DFT results

crystal	space group	case	theory	remark	result
CuAu-I ordered InGaAs₂	P4̄m2	uniaxial strain ε = +1% along [110]	PBEsol	-	lowest optical phonon at the zone centre (negative if imaginary) 57.89 cm⁻¹
t-Te	-	-	PBE+D3(BJ)	-	lowest optical phonon at the zone centre (negative if imaginary) 80.95 cm⁻¹
intermetallic AgCuAl	P3m1	P = 9 GPa	r2SCAN	-	lowest optical phonon at the zone centre (negative if imaginary) 89.32 cm⁻¹
fluorite-type NiSi₂	-	P = 16 GPa	PBEsol	-	lowest optical phonon at the zone centre (negative if imaginary) 364.4 cm⁻¹
CuPt-ordered In₂PAs	R3m	uniaxial strain ε = +0.5% along [0001]	PBE	-	lowest optical phonon at the zone centre (negative if imaginary) 48.07 cm⁻¹
intermetallic Fe₂PtCo	Cmmm	-	EAM (force field)	-	lowest optical phonon at the zone centre (negative if imaginary) 82.76 cm⁻¹
NiBr₂ (nickel bromide)	-	2D form	PET-OMat-S (machine-learned potential)	-	lowest optical phonon at the zone centre (negative if imaginary) 95.00 cm⁻¹
intermetallic Ag₂CoAl	P4/mmm	P = 6 GPa	r2SCAN	-	lowest optical phonon at the zone centre (negative if imaginary) 98.76 cm⁻¹
perite (PbBiO₂Cl)	-	-	LDA	-	lowest optical phonon at the zone centre (negative if imaginary) 72.97 cm⁻¹
In₂GaAlO₆ (indium gallium aluminum oxide)	P6̄m2	-	WC	-	lowest optical phonon at the zone centre (negative if imaginary) 88.81 cm⁻¹
In₂NiF₄ (indium nickel fluoride)	I4/mmm	-	PET-OMat-S (machine-learned potential)	not the ground state	lowest optical phonon at the zone centre (negative if imaginary) -58.27 cm⁻¹
CdZn₂SSe₂	P3m1	P = 1 GPa	PBEsol	-	lowest optical phonon at the zone centre (negative if imaginary) 40.05 cm⁻¹
LuGaPAs	Pmm2	under biaxial strain of +1.6% in the (010) plane	PBEsol	-	lowest optical phonon at the zone centre (negative if imaginary) 52.43 cm⁻¹
perovskite BaSnO₃	-	+1.5% strain along [110], no Poisson relaxation	rigid-ion Morse (force field)	-	lowest optical phonon at the zone centre (negative if imaginary) 133.4 cm⁻¹
CdAs₂O₆	P3̄1m	under biaxial strain of +0.75% in the (0001) plane	PBEsol	-	lowest optical phonon at the zone centre (negative if imaginary) 131.1 cm⁻¹; mean electronic relative permittivity 4.245; long-wavelength refractive index (mean over directions) 2.060; birefringence (extraordinary less ordinary index) -0.172
α-Ti	P6₃/mmc	+5.4% [0001]/[11̄00] shear strain	PET-MAD-S 1.6 (machine-learned potential)	-	lowest optical phonon at the zone centre (negative if imaginary) 113.0 cm⁻¹
Pb₅C₄Ge	Imm2	-	PET-MAD-S 1.6 (machine-learned potential)	-	lowest optical phonon at the zone centre (negative if imaginary) 43.04 cm⁻¹
B2NP	P-6m2	-	rev-vdW-DF2	-	lowest optical phonon at the zone centre (negative if imaginary) -206.5 cm⁻¹
HfZrSn2O8	I-4	-	SevenNet-0 (machine-learned potential)	-	lowest optical phonon at the zone centre (negative if imaginary) -27.19 cm⁻¹
Zr₂GeSiS₂	P4̄m2	under biaxial strain of -0.8% in the (001) plane	PBEsol	-	lowest optical phonon at the zone centre (negative if imaginary) 131.6 cm⁻¹
double perovskite Ba₂ZnMoO₆	-	P = 12 GPa	PBE	doubtful	lowest optical phonon at the zone centre (negative if imaginary) 130.5 cm⁻¹
Ag₃Na₅O₄ (silver sodium oxide)	I4/mmm	-	MACE-MPA-0 (machine-learned potential)	-	lowest optical phonon at the zone centre (negative if imaginary) 28.23 cm⁻¹
intermetallic ScLi₂	I4/mmm	-	PW91	-	lowest optical phonon at the zone centre (negative if imaginary) 244.2 cm⁻¹
CdHgZnSe3	P3m1	-	PBE	-	lowest optical phonon at the zone centre (negative if imaginary) 24.56 cm⁻¹